the reaction CCHCHCCCHO* + O* → CCHCHCCCO* + OH* on Mo(111) was studied in RPBE//rev-vdW-DF2, where its activation energy relative to the separately adsorbed reactants equals 1.18 eV.